Relaxed structures from a DFT study of Mg on S's site in free-standing monolayer 2H-WS2

They can include metastable forms and reference structures, such as a clean host or a free molecule. Learned potentials proposed many of the starting structures, and made any amorphous part.

A slab (MgS71W36, charge +2), relaxed in r2SCAN+rVV10:
108
Lattice="19.0199 0 0 -9.5099 16.4717 0 0 0 19" pbc="T T F"
S -0.005 1.833 7.496
S 3.182 1.845 7.586
S 6.339 1.843 7.642
S 9.51 1.837 7.645
S 12.683 1.84 7.633
S 15.856 1.857 7.58
S -1.606 4.557 7.581
S 1.601 4.573 7.569
S 4.766 4.577 7.638
S 11.094 4.579 7.648
S 14.258 4.579 7.633
S -3.177 7.314 7.633
S -0.002 7.319 7.619
S 3.178 7.315 7.633
S 6.345 7.32 7.648
S 12.676 7.32 7.648
S -4.761 10.062 7.645
S -1.59 10.064 7.633
S 1.588 10.064 7.631
S 4.761 10.062 7.642
S 7.928 10.062 7.648
S -6.352 12.806 7.642
S -3.176 12.81 7.637
S -0.002 12.812 7.634
S 3.173 12.81 7.631
S 6.349 12.807 7.632
S 9.514 12.801 7.638
S -7.933 15.539 7.586
S 7.936 15.544 7.569
S -4.754 15.556 7.63
S -1.587 15.562 7.637
S 1.584 15.561 7.633
S 4.755 15.559 7.618
S 7.929 4.579 7.65
S 9.511 7.32 7.653
S 11.094 10.061 7.65
W 15.884 0.023 9.149
W -0.003 0.054 9.077
W -1.538 2.718 9.108
W 1.537 2.721 9.076
W -0.003 5.449 9.149
W 3.144 0.015 9.161
W 6.333 0.007 9.199
W 9.511 0.003 9.202
W 12.688 0.006 9.19
W 7.923 2.748 9.213
W 11.102 2.747 9.207
W 14.283 2.748 9.189
W 4.745 2.755 9.2
W 3.162 5.473 9.187
W 6.342 5.492 9.212
W 9.512 5.491 9.217
W 12.682 5.489 9.209
W 15.856 5.473 9.189
W -1.587 8.226 9.19
W 1.585 8.225 9.189
W 4.754 8.23 9.207
W 7.926 8.235 9.216
W 11.096 8.234 9.217
W 14.267 8.229 9.207
W -3.172 10.978 9.202
W 0 10.977 9.194
W 3.172 10.98 9.198
W 6.344 10.984 9.206
W 9.51 10.979 9.212
W 12.677 10.981 9.212
W -4.764 13.728 9.199
W -1.589 13.728 9.198
W 1.588 13.729 9.194
W 4.764 13.731 9.188
W 7.936 13.742 9.187
W 11.082 13.731 9.2
S 3.105 1.823 10.737
S 15.928 1.829 10.711
S -1.545 4.508 10.711
S 1.537 4.505 10.709
S -0.001 7.282 10.733
S -7.952 15.618 10.739
S -4.778 15.57 10.746
S 4.787 15.577 10.733
S 7.961 15.633 10.709
S 6.329 1.831 10.766
S 9.515 1.829 10.77
S 12.702 1.828 10.758
S 4.745 4.58 10.764
S 7.924 4.575 10.779
S 11.101 4.572 10.777
S 14.277 4.568 10.761
S -3.158 7.303 10.758
S 3.157 7.303 10.757
S 6.336 7.322 10.777
S 9.511 7.32 10.782
S 12.686 7.317 10.777
S -4.751 10.062 10.77
S -1.582 10.056 10.757
S 1.583 10.056 10.756
S 4.753 10.067 10.766
S 7.922 10.069 10.776
S 11.095 10.067 10.779
S -6.347 12.82 10.766
S -3.174 12.814 10.761
S 0.001 12.81 10.757
S 3.177 12.817 10.755
S 6.348 12.831 10.757
S 9.501 12.818 10.764
S -1.589 15.559 10.761
S 1.595 15.559 10.757
Mg 0.707 1.425 11.504

A slab (MgS71W36, charge +2, net moment 2 μB), relaxed in r2SCAN+rVV10:
108
Lattice="19.0199 0 0 -9.5099 16.4717 0 0 0 19" pbc="T T F"
S 0.012 1.824 7.58
S 3.192 1.828 7.642
S 1.602 4.618 7.612
S -7.919 15.542 7.648
S 7.9 15.522 7.614
S 6.341 1.842 7.708
S 9.517 1.836 7.719
S 12.693 1.839 7.713
S 15.873 1.853 7.671
S -1.593 4.541 7.673
S 4.773 4.576 7.691
S 7.936 4.574 7.715
S 11.107 4.576 7.725
S 14.276 4.569 7.72
S -3.171 7.304 7.715
S -0.005 7.329 7.682
S 3.18 7.329 7.684
S 6.352 7.321 7.705
S 9.523 7.314 7.72
S 12.686 7.311 7.726
S -4.757 10.057 7.722
S -1.596 10.065 7.706
S 1.582 10.072 7.693
S 4.76 10.063 7.696
S 7.931 10.057 7.706
S 11.102 10.059 7.718
S -6.352 12.806 7.711
S -3.18 12.813 7.712
S -0.007 12.814 7.704
S 3.162 12.809 7.693
S 6.338 12.799 7.685
S 9.519 12.797 7.694
S -4.757 15.556 7.702
S -1.592 15.562 7.71
S 1.579 15.565 7.704
S 4.744 15.555 7.68
W 18.962 0.003 9.128
W 1.564 2.792 9.12
W 3.144 0.016 9.227
W 15.871 0.003 9.214
W -1.498 2.688 9.207
W 0.008 5.468 9.215
W 3.174 5.489 9.234
W 1.588 8.237 9.247
W 4.754 13.723 9.246
W 7.928 13.725 9.237
W 6.329 0.013 9.268
W 9.504 0 9.273
W 12.69 -0.001 9.26
W 7.928 2.745 9.279
W 11.108 2.748 9.283
W 14.293 2.737 9.272
W 4.739 2.754 9.252
W -3.149 5.469 9.273
W 6.345 5.496 9.268
W 9.514 5.485 9.284
W 12.698 5.48 9.289
W -1.579 8.226 9.262
W 4.754 8.232 9.259
W 7.935 8.231 9.273
W 11.102 8.236 9.285
W 14.269 8.223 9.285
W -6.339 10.979 9.282
W -3.174 10.986 9.275
W -0.007 10.977 9.261
W 3.175 10.978 9.255
W 6.342 10.984 9.26
W 9.507 10.975 9.27
W -4.772 13.729 9.27
W -1.588 13.728 9.27
W 1.584 13.733 9.26
W 11.078 13.739 9.256
S 3.082 1.844 10.791
S 6.318 1.839 10.828
S 9.514 1.827 10.839
S 12.706 1.819 10.832
S 15.943 1.803 10.793
S -1.515 4.501 10.792
S 1.56 4.543 10.772
S 4.745 4.581 10.814
S 7.921 4.575 10.84
S 11.104 4.571 10.848
S 14.292 4.558 10.842
S -3.148 7.302 10.834
S 0.01 7.294 10.799
S 3.164 7.31 10.809
S 6.337 7.323 10.829
S 9.513 7.319 10.843
S 12.688 7.314 10.849
S -4.751 10.063 10.841
S -1.582 10.059 10.827
S 1.586 10.06 10.815
S 4.755 10.065 10.82
S 7.921 10.067 10.83
S 11.093 10.07 10.842
S -6.359 12.827 10.831
S -3.179 12.819 10.833
S 0.001 12.81 10.823
S 3.174 12.812 10.814
S 6.344 12.822 10.81
S 9.499 12.818 10.817
S -7.984 15.632 10.793
S -4.786 15.575 10.812
S -1.597 15.56 10.831
S 1.592 15.557 10.825
S 4.78 15.56 10.799
S 7.935 15.595 10.775
Mg 0.54 1.537 11.42

A slab (MgS71W36, net moment 2 μB), relaxed in r2SCAN+rVV10:
108
Lattice="19.0199 0 0 -9.5099 16.4717 0 0 0 19" pbc="T T F"
S 0 1.83 7.67
S 3.204 1.822 7.706
S 15.819 1.823 7.708
S -1.594 4.607 7.708
S 1.594 4.608 7.706
S -7.902 15.532 7.707
S 7.902 15.532 7.707
S 6.349 1.834 7.78
S 9.511 1.833 7.796
S 12.673 1.834 7.781
S 4.764 4.581 7.776
S 7.929 4.577 7.798
S 11.092 4.577 7.799
S 14.257 4.58 7.778
S -3.177 7.326 7.781
S 0 7.338 7.765
S 3.178 7.326 7.78
S 6.344 7.322 7.798
S 9.511 7.321 7.805
S 12.677 7.322 7.799
S -4.757 10.064 7.796
S -1.587 10.071 7.787
S 1.587 10.071 7.786
S 4.758 10.064 7.795
S 7.926 10.062 7.798
S 11.095 10.062 7.799
S -6.34 12.802 7.78
S -3.167 12.807 7.787
S 0 12.811 7.79
S 3.167 12.807 7.787
S 6.34 12.802 7.78
S 9.51 12.801 7.777
S -4.74 15.548 7.765
S 4.741 15.548 7.765
S -1.579 15.556 7.786
S 1.58 15.556 7.787
W -0.001 -0.001 9.212
W -1.584 2.746 9.215
W 1.588 2.745 9.211
W 3.158 0.008 9.29
W 6.339 0.002 9.339
W 12.682 0.002 9.34
W 15.863 0.007 9.291
W 4.744 2.743 9.324
W 14.277 2.742 9.325
W -3.162 5.482 9.325
W 0 5.476 9.291
W 3.162 5.482 9.324
W -1.585 8.233 9.34
W 1.586 8.233 9.34
W -7.928 13.738 9.325
W -4.757 13.727 9.34
W 4.758 13.727 9.34
W 7.929 13.738 9.325
W 9.51 0 9.354
W 7.922 2.745 9.357
W 11.099 2.745 9.357
W 6.338 5.489 9.355
W 9.51 5.49 9.366
W 12.682 5.489 9.356
W -4.753 8.233 9.358
W 4.753 8.233 9.357
W 7.925 8.236 9.365
W 11.096 8.236 9.366
W -6.341 10.984 9.357
W -3.17 10.981 9.354
W 0 10.98 9.351
W 3.17 10.981 9.354
W 6.342 10.984 9.357
W 9.51 10.984 9.356
W -1.586 13.727 9.351
W 1.586 13.727 9.351
S 3.098 1.825 10.854
S 6.318 1.829 10.903
S 9.51 1.828 10.918
S 12.703 1.829 10.904
S 15.923 1.825 10.855
S -1.544 4.516 10.855
S 1.544 4.514 10.853
S 4.737 4.565 10.896
S 7.919 4.572 10.923
S 11.101 4.572 10.923
S 14.283 4.565 10.898
S -3.157 7.302 10.905
S 0.001 7.293 10.882
S 3.158 7.301 10.903
S 6.334 7.317 10.923
S 9.51 7.32 10.929
S 12.686 7.317 10.924
S -4.753 10.067 10.919
S -1.583 10.058 10.912
S 1.584 10.058 10.911
S 4.754 10.066 10.918
S 7.925 10.073 10.923
S 11.095 10.073 10.923
S -6.35 12.831 10.904
S -3.176 12.816 10.912
S 0 12.811 10.914
S 3.176 12.816 10.912
S 6.35 12.831 10.904
S 9.51 12.832 10.897
S -7.957 15.624 10.854
S -4.778 15.57 10.881
S -1.592 15.559 10.911
S 1.593 15.559 10.912
S 4.779 15.57 10.882
S 7.957 15.622 10.854
Mg 0.011 1.827 11.33

A slab (MgS71W36), relaxed in r2SCAN+rVV10:
108
Lattice="19.0199 0 0 -9.5099 16.4717 0 0 0 19" pbc="T T F"
S 0.006 1.847 7.654
S 3.253 1.806 7.669
S 15.783 1.815 7.683
S -1.587 4.561 7.741
S 1.606 4.621 7.699
S 4.724 15.53 7.746
S 7.937 15.557 7.743
S 6.371 1.828 7.755
S 9.513 1.829 7.774
S 12.657 1.829 7.762
S 4.784 4.595 7.752
S 7.943 4.587 7.782
S 11.099 4.586 7.791
S 14.262 4.586 7.782
S -3.175 7.304 7.803
S -0.003 7.313 7.78
S 3.186 7.33 7.777
S 6.357 7.34 7.793
S 9.521 7.339 7.808
S 12.681 7.331 7.812
S -4.764 10.064 7.818
S -1.594 10.051 7.802
S 1.583 10.056 7.791
S 4.765 10.071 7.798
S 7.937 10.083 7.812
S 11.095 10.081 7.821
S -6.36 12.823 7.808
S -3.177 12.795 7.796
S -0.008 12.793 7.787
S 3.163 12.794 7.781
S 6.352 12.815 7.792
S 9.514 12.83 7.811
S -4.744 15.538 7.759
S -1.583 15.541 7.772
S 1.57 15.541 7.768
S -7.96 15.583 7.765
W 17.381 2.623 9.21
W 1.661 2.726 9.159
W 3.18 0.034 9.287
W 6.344 -0.001 9.324
W 15.826 0.005 9.284
W -0.074 0.125 9.29
W 4.774 2.747 9.294
W 7.933 2.746 9.335
W 11.093 2.743 9.341
W 14.256 2.731 9.316
W 0.022 5.449 9.299
W 3.185 5.481 9.31
W 6.354 5.497 9.339
W 15.862 5.455 9.341
W 1.588 8.219 9.345
W -1.588 13.719 9.348
W 1.579 13.717 9.341
W 4.748 13.723 9.336
W -0.004 16.466 9.335
W 3.157 16.465 9.321
W 9.517 5.497 9.358
W 12.683 5.488 9.359
W -4.749 8.227 9.377
W -1.583 8.213 9.358
W 4.761 8.237 9.355
W 7.932 8.248 9.369
W 11.099 8.246 9.379
W -6.344 10.998 9.381
W -3.171 10.974 9.369
W -0.002 10.967 9.356
W 3.168 10.973 9.354
W 6.344 10.994 9.366
W 9.511 11.004 9.38
W -4.759 13.732 9.352
W -7.939 13.773 9.361
W 7.925 13.761 9.354
S 3.144 1.841 10.837
S 1.582 4.485 10.846
S 6.334 1.832 10.882
S 9.509 1.824 10.9
S 12.682 1.818 10.89
S 15.862 1.79 10.863
S -1.531 4.434 10.857
S 14.275 4.548 10.901
S 4.761 4.564 10.876
S 7.927 4.571 10.907
S 11.098 4.566 10.916
S -3.153 7.279 10.922
S 0.009 7.267 10.891
S 3.17 7.293 10.901
S 6.342 7.318 10.918
S 9.512 7.322 10.932
S 12.685 7.312 10.935
S -1.581 10.047 10.924
S 1.585 10.047 10.914
S -4.753 10.066 10.937
S 4.754 10.067 10.92
S 7.924 10.081 10.936
S 11.095 10.082 10.944
S -3.173 12.817 10.919
S -0.002 12.806 10.91
S 3.166 12.811 10.906
S 6.337 12.84 10.914
S -6.351 12.853 10.927
S 9.506 12.857 10.93
S -4.77 15.583 10.881
S -1.591 15.559 10.899
S 1.582 15.553 10.895
S 4.751 15.563 10.875
S -7.972 15.694 10.863
S 7.908 15.653 10.883
Mg 0.117 2.265 11.346

A slab (MgS71W36, charge +1, net moment 1 μB), relaxed in r2SCAN+rVV10:
108
Lattice="19.0199 0 0 -9.5099 16.4717 0 0 0 19" pbc="T T F"
S 0.001 1.84 7.595
S 3.219 1.821 7.63
S 15.804 1.822 7.631
S 6.356 1.832 7.708
S 9.511 1.831 7.721
S 12.665 1.832 7.708
S -1.597 4.592 7.665
S 1.598 4.595 7.663
S 4.767 4.588 7.715
S 7.931 4.584 7.729
S 11.091 4.584 7.728
S 14.255 4.588 7.715
S -3.179 7.315 7.733
S 0 7.318 7.725
S 3.181 7.316 7.732
S 6.346 7.331 7.74
S 9.511 7.332 7.744
S 12.675 7.33 7.74
S -4.763 10.066 7.744
S -1.589 10.057 7.736
S 1.589 10.057 7.735
S 4.764 10.066 7.744
S 7.93 10.075 7.749
S 11.091 10.075 7.749
S -6.355 12.816 7.737
S -3.173 12.801 7.729
S 0 12.8 7.728
S 3.173 12.801 7.729
S 6.355 12.816 7.736
S 9.511 12.819 7.743
S -4.747 15.543 7.705
S -1.581 15.548 7.717
S 1.581 15.548 7.716
S 4.747 15.543 7.703
S -7.955 15.563 7.692
S 7.956 15.562 7.691
W 1.615 2.7 9.137
W 17.408 2.696 9.14
W 3.159 0.017 9.236
W 15.862 0.017 9.235
W -0.002 0.099 9.224
W 0.001 5.454 9.247
W 6.341 0.001 9.271
W 12.68 0.001 9.27
W 4.756 2.743 9.257
W 7.926 2.746 9.284
W 11.095 2.746 9.284
W 14.265 2.742 9.257
W 3.173 5.472 9.276
W 6.345 5.492 9.293
W 9.511 5.495 9.298
W 12.677 5.492 9.293
W 15.849 5.471 9.277
W -1.587 8.22 9.294
W 1.588 8.22 9.293
W 4.757 8.232 9.305
W 7.927 8.243 9.31
W 11.094 8.242 9.31
W 14.264 8.232 9.305
W -6.345 10.991 9.309
W -3.171 10.977 9.3
W 0 10.971 9.296
W 3.172 10.977 9.3
W 6.346 10.991 9.308
W 9.511 10.994 9.313
W -4.759 13.729 9.286
W -1.586 13.723 9.287
W 1.587 13.722 9.286
W 4.76 13.729 9.285
W -7.936 13.755 9.296
W 7.936 13.755 9.295
W 0 16.469 9.281
S 3.128 1.822 10.793
S 6.33 1.828 10.835
S 9.511 1.826 10.846
S 12.691 1.827 10.834
S 15.892 1.82 10.794
S -1.551 4.484 10.812
S 1.553 4.486 10.811
S 4.756 4.56 10.838
S 14.266 4.559 10.838
S 0.001 7.279 10.836
S -4.773 15.574 10.823
S -1.589 15.559 10.842
S 1.591 15.558 10.842
S 4.773 15.574 10.822
S -7.952 15.652 10.814
S 7.95 15.651 10.814
S 7.925 4.57 10.855
S 11.096 4.57 10.855
S -3.164 7.295 10.855
S 3.166 7.296 10.855
S 6.34 7.316 10.867
S 9.511 7.321 10.87
S 12.681 7.316 10.867
S -4.755 10.067 10.867
S -1.584 10.053 10.859
S 1.585 10.053 10.858
S 4.756 10.068 10.866
S 7.925 10.076 10.875
S 11.096 10.076 10.875
S -6.346 12.838 10.86
S -3.172 12.816 10.853
S 0.001 12.809 10.851
S 3.173 12.816 10.853
S 6.347 12.838 10.859
S 9.51 12.84 10.867
Mg 0.007 2.432 11.405

A slab (MgS71W36, charge +1, net moment 3 μB), relaxed in r2SCAN+rVV10:
108
Lattice="19.0199 0 0 -9.5099 16.4717 0 0 0 19" pbc="T T F"
S 0.001 1.835 7.663
S 3.205 1.823 7.691
S 15.816 1.823 7.691
S -1.589 4.61 7.69
S 1.59 4.61 7.69
S 0.001 7.346 7.742
S -7.907 15.539 7.696
S 7.908 15.539 7.697
S -4.741 15.556 7.745
S 4.742 15.556 7.746
S 6.346 1.838 7.757
S 9.511 1.84 7.769
S 12.675 1.838 7.757
S 4.763 4.587 7.754
S 7.93 4.581 7.771
S 11.091 4.581 7.771
S 14.258 4.586 7.754
S -3.179 7.328 7.757
S 3.18 7.328 7.757
S 6.341 7.326 7.772
S 9.51 7.328 7.776
S 12.68 7.326 7.772
S -4.757 10.073 7.769
S -1.585 10.074 7.761
S 1.586 10.074 7.761
S 4.758 10.073 7.769
S 7.928 10.067 7.772
S 11.093 10.067 7.772
S -6.338 12.808 7.758
S -3.169 12.811 7.762
S 0.001 12.819 7.764
S 3.17 12.811 7.763
S 6.339 12.808 7.758
S 9.51 12.811 7.756
S -1.578 15.56 7.762
S 1.579 15.56 7.762
W 0.001 0.011 9.211
W 1.595 2.747 9.196
W 17.426 2.747 9.196
W 3.155 0.009 9.275
W 6.344 0.004 9.316
W 9.51 0.01 9.328
W 12.677 0.004 9.317
W 15.866 0.009 9.275
W 7.919 2.747 9.331
W 11.102 2.747 9.331
W 4.746 2.753 9.304
W 14.275 2.753 9.304
W -3.156 5.483 9.303
W 0.001 5.492 9.271
W 3.157 5.483 9.303
W 6.343 5.491 9.329
W 9.51 5.5 9.337
W 12.678 5.491 9.329
W -4.753 8.244 9.331
W -1.59 8.236 9.315
W 1.591 8.236 9.315
W 4.754 8.244 9.331
W 7.921 8.238 9.337
W 11.1 8.238 9.337
W -3.165 10.983 9.328
W 0.001 10.99 9.325
W 3.166 10.983 9.328
W 6.346 10.987 9.331
W 9.51 10.994 9.331
W 12.675 10.987 9.331
W -7.923 13.739 9.306
W -4.756 13.737 9.317
W -1.589 13.729 9.325
W 1.59 13.729 9.326
W 4.757 13.737 9.318
W 7.924 13.739 9.306
S 3.104 1.829 10.837
S 15.917 1.83 10.837
S -1.541 4.521 10.835
S 1.542 4.521 10.835
S -7.955 15.622 10.84
S 7.956 15.622 10.84
S 6.319 1.833 10.88
S 9.51 1.836 10.893
S 12.702 1.833 10.88
S 4.74 4.574 10.873
S 7.923 4.577 10.895
S 11.098 4.577 10.895
S 14.281 4.574 10.874
S -3.161 7.307 10.879
S 0.001 7.306 10.859
S 3.162 7.307 10.879
S 6.333 7.321 10.895
S 9.51 7.328 10.9
S 12.688 7.321 10.895
S -4.753 10.074 10.892
S -1.581 10.063 10.886
S 1.582 10.063 10.886
S 4.754 10.074 10.892
S 7.927 10.075 10.896
S 11.094 10.075 10.896
S -6.346 12.832 10.881
S -3.176 12.819 10.886
S 0 12.818 10.888
S 3.176 12.819 10.886
S 6.347 12.832 10.881
S 9.511 12.836 10.875
S -4.774 15.576 10.861
S -1.588 15.562 10.886
S 1.589 15.562 10.887
S 4.775 15.576 10.861
Mg 0.001 1.87 11.337

A slab (MgS71W36, charge +2), relaxed in HSE06:
108
Lattice="18.9535 0 0 -9.4768 16.4142 0 0 0 19" pbc="T T F"
S -0.007 1.828 7.504
S 3.169 1.841 7.584
S 6.314 1.837 7.636
S 9.477 1.831 7.638
S 12.639 1.833 7.629
S 15.802 1.852 7.582
S -1.601 4.539 7.582
S 1.595 4.555 7.57
S 4.746 4.561 7.634
S 7.9 4.562 7.642
S 11.056 4.563 7.641
S 14.21 4.562 7.631
S -3.166 7.287 7.629
S -0.003 7.292 7.615
S 3.165 7.289 7.627
S 6.322 7.295 7.64
S 9.478 7.295 7.644
S 12.633 7.294 7.641
S -4.745 10.027 7.639
S -1.584 10.028 7.627
S 1.582 10.028 7.625
S 4.744 10.028 7.635
S 7.9 10.028 7.64
S 11.055 10.027 7.642
S -6.331 12.763 7.637
S -3.165 12.765 7.63
S -0.002 12.768 7.627
S 3.162 12.766 7.625
S 6.327 12.764 7.627
S 9.48 12.759 7.634
S -7.907 15.485 7.584
S -4.739 15.502 7.625
S -1.581 15.508 7.63
S 1.579 15.508 7.627
S 4.74 15.506 7.615
S 7.909 15.491 7.57
W -0.002 0.05 9.075
W 15.828 0.022 9.145
W -1.535 2.71 9.108
W 1.536 2.712 9.075
W -0.002 5.432 9.145
W 3.132 0.016 9.155
W 6.311 0.007 9.188
W 9.478 0.003 9.19
W 12.643 0.007 9.181
W 4.726 2.745 9.192
W 7.895 2.739 9.201
W 11.063 2.738 9.197
W 14.233 2.739 9.184
W 3.15 5.455 9.18
W 6.319 5.473 9.2
W 9.478 5.471 9.204
W 12.638 5.47 9.199
W 15.801 5.455 9.184
W -1.581 8.197 9.181
W 1.579 8.197 9.179
W 4.737 8.202 9.195
W 7.898 8.207 9.202
W 11.057 8.206 9.204
W 14.216 8.2 9.197
W -3.161 10.941 9.19
W -0.001 10.939 9.183
W 3.16 10.942 9.186
W 6.322 10.947 9.195
W 9.476 10.941 9.2
W 12.632 10.943 9.201
W -4.748 13.681 9.188
W -1.583 13.681 9.186
W 1.582 13.681 9.183
W 4.747 13.684 9.179
W 7.907 13.694 9.18
W 11.043 13.685 9.192
S 3.096 1.814 10.729
S 12.654 1.822 10.746
S 15.867 1.822 10.705
S -1.541 4.497 10.705
S 1.534 4.495 10.701
S -3.148 7.28 10.746
S -0.001 7.26 10.721
S 3.147 7.281 10.743
S -1.577 10.022 10.742
S 1.577 10.023 10.74
S 4.736 10.032 10.749
S -3.163 12.769 10.746
S 0.001 12.766 10.741
S 3.165 12.772 10.74
S 6.324 12.784 10.743
S -4.76 15.515 10.731
S -1.584 15.504 10.746
S 1.588 15.504 10.742
S 4.768 15.521 10.721
S -7.92 15.562 10.729
S 7.93 15.574 10.701
S 6.308 1.825 10.752
S 9.481 1.823 10.754
S 4.73 4.565 10.751
S 7.897 4.56 10.762
S 11.061 4.557 10.76
S 14.225 4.554 10.75
S 6.314 7.297 10.759
S 9.477 7.295 10.763
S 12.64 7.292 10.76
S -4.735 10.028 10.754
S 7.894 10.033 10.759
S 11.056 10.031 10.762
S -6.324 12.775 10.752
S 9.468 12.771 10.751
Mg 0.673 1.435 11.496

A slab (MgS71W36, charge +1, net moment 1 μB), relaxed in HSE06:
108
Lattice="18.9535 0 0 -9.4768 16.4142 0 0 0 19" pbc="T T F"
S 0 1.833 7.6
S 3.207 1.817 7.631
S 15.748 1.818 7.633
S 6.334 1.826 7.707
S 9.477 1.825 7.72
S 12.62 1.826 7.708
S -1.592 4.577 7.666
S 1.592 4.579 7.664
S 4.75 4.573 7.715
S 7.903 4.569 7.728
S 11.052 4.569 7.729
S 14.204 4.572 7.717
S -3.169 7.29 7.733
S 0 7.292 7.725
S 3.169 7.291 7.732
S 6.324 7.305 7.74
S 9.477 7.307 7.744
S 12.63 7.305 7.741
S -4.747 10.031 7.745
S -1.583 10.022 7.735
S 1.583 10.022 7.735
S 4.747 10.031 7.744
S 7.902 10.04 7.749
S 11.052 10.04 7.75
S -6.333 12.771 7.737
S -3.162 12.756 7.728
S 0 12.755 7.727
S 3.162 12.756 7.728
S 6.333 12.771 7.736
S 9.477 12.774 7.744
S -7.928 15.507 7.692
S -4.73 15.489 7.703
S -1.575 15.494 7.715
S 1.576 15.494 7.715
S 4.73 15.489 7.703
S 7.928 15.507 7.692
W 1.61 2.692 9.136
W 17.346 2.689 9.139
W 3.148 0.017 9.231
W 15.805 0.017 9.232
W -0.001 0.094 9.219
W 0 5.435 9.244
W 6.319 0.001 9.265
W 12.635 0.001 9.266
W 4.74 2.733 9.253
W 7.899 2.737 9.279
W 11.055 2.737 9.279
W 14.214 2.733 9.255
W 3.161 5.453 9.272
W 6.322 5.473 9.288
W 9.477 5.475 9.294
W 12.632 5.473 9.289
W 15.793 5.452 9.274
W -1.581 8.192 9.289
W 1.582 8.192 9.289
W 4.74 8.204 9.3
W 7.899 8.214 9.306
W 11.055 8.214 9.306
W 14.214 8.203 9.301
W -3.161 10.939 9.295
W 0 10.933 9.291
W 3.161 10.939 9.295
W -6.323 10.953 9.304
W 6.323 10.953 9.304
W 9.477 10.956 9.309
W -7.908 13.707 9.292
W -4.742 13.681 9.281
W -1.581 13.675 9.281
W 1.581 13.675 9.281
W 4.742 13.681 9.281
W 7.908 13.707 9.292
W 0 16.412 9.275
S 3.121 1.815 10.786
S 6.309 1.821 10.825
S 9.477 1.82 10.836
S 12.645 1.821 10.826
S 15.832 1.814 10.787
S -1.547 4.473 10.804
S 1.549 4.474 10.803
S 4.739 4.544 10.829
S 14.215 4.544 10.831
S 7.897 4.554 10.846
S 11.056 4.554 10.847
S -3.154 7.271 10.847
S 0 7.255 10.827
S 3.154 7.271 10.845
S -1.578 10.019 10.849
S 1.579 10.018 10.849
S -3.161 12.772 10.843
S 0 12.765 10.841
S 3.162 12.772 10.843
S -4.755 15.52 10.813
S -1.584 15.504 10.832
S 1.584 15.504 10.832
S 4.755 15.52 10.813
S -7.92 15.596 10.806
S 7.92 15.594 10.807
S 6.318 7.291 10.858
S 9.477 7.295 10.861
S 12.636 7.291 10.859
S -4.739 10.033 10.858
S 4.739 10.033 10.857
S 7.897 10.04 10.866
S 11.057 10.041 10.867
S -6.323 12.793 10.85
S 6.323 12.793 10.85
S 9.477 12.795 10.859
Mg 0.006 2.378 11.4

A slab (MgS71W36, net moment 2 μB), relaxed in HSE06:
108
Lattice="18.9535 0 0 -9.4768 16.4142 0 0 0 19" pbc="T T F"
S 0 1.824 7.675
S 3.192 1.816 7.706
S 15.763 1.816 7.706
S -1.589 4.59 7.706
S 1.589 4.592 7.705
S -7.875 15.478 7.706
S 7.875 15.478 7.706
S 6.325 1.827 7.772
S 9.477 1.826 7.785
S 12.629 1.827 7.772
S 4.746 4.564 7.77
S 7.9 4.561 7.787
S 11.054 4.561 7.787
S 14.208 4.564 7.77
S -3.165 7.299 7.772
S 0 7.31 7.76
S 3.166 7.3 7.772
S 6.321 7.297 7.787
S 9.477 7.295 7.792
S 12.633 7.297 7.787
S -4.74 10.03 7.785
S -1.581 10.035 7.777
S 1.581 10.035 7.777
S 4.741 10.03 7.785
S 7.898 10.028 7.787
S 11.056 10.028 7.787
S -6.317 12.758 7.773
S -3.156 12.763 7.778
S 0 12.767 7.78
S 3.156 12.763 7.777
S 6.317 12.758 7.772
S 9.477 12.757 7.77
S -4.726 15.495 7.76
S -1.575 15.502 7.777
S 1.575 15.502 7.777
S 4.726 15.495 7.76
W 1.585 2.739 9.209
W 17.37 2.738 9.211
W 9.476 16.408 9.21
W 3.147 0.007 9.285
W 6.317 0.002 9.328
W 9.477 0 9.339
W 12.637 0.002 9.327
W 15.807 0.007 9.285
W 4.729 2.734 9.315
W 7.895 2.735 9.342
W 11.059 2.735 9.342
W 14.225 2.733 9.315
W -3.152 5.464 9.315
W 0 5.458 9.285
W 3.152 5.465 9.314
W 6.317 5.471 9.341
W 9.477 5.471 9.349
W 12.637 5.47 9.341
W -4.737 8.205 9.342
W -1.58 8.205 9.328
W 1.58 8.205 9.327
W 4.737 8.205 9.342
W 7.897 8.207 9.348
W 11.057 8.207 9.349
W -6.319 10.945 9.342
W -3.159 10.943 9.339
W 0 10.942 9.337
W 3.159 10.943 9.339
W 6.319 10.945 9.342
W 9.477 10.944 9.341
W -7.9 13.688 9.315
W -4.74 13.679 9.328
W -1.58 13.679 9.337
W 1.58 13.679 9.337
W 4.741 13.679 9.327
W 7.9 13.687 9.315
S 3.095 1.82 10.844
S 15.858 1.819 10.844
S -1.543 4.506 10.845
S 1.544 4.506 10.844
S -7.926 15.56 10.844
S 7.925 15.559 10.844
S 6.299 1.823 10.887
S 9.477 1.822 10.899
S 12.655 1.823 10.887
S 4.724 4.551 10.881
S 7.892 4.557 10.902
S 11.061 4.557 10.902
S 14.23 4.551 10.881
S -3.148 7.279 10.887
S 0 7.271 10.867
S 3.149 7.279 10.887
S 6.313 7.292 10.902
S 9.477 7.295 10.907
S 12.641 7.292 10.903
S -4.737 10.031 10.899
S -1.578 10.024 10.893
S 1.578 10.024 10.893
S 4.737 10.032 10.898
S 7.897 10.037 10.902
S 11.056 10.036 10.903
S -6.326 12.783 10.887
S -3.164 12.771 10.893
S 0 12.767 10.894
S 3.164 12.771 10.893
S 6.326 12.783 10.887
S 9.477 12.783 10.881
S -4.759 15.515 10.867
S -1.585 15.504 10.893
S 1.586 15.504 10.893
S 4.76 15.514 10.866
Mg 0.008 1.823 11.325
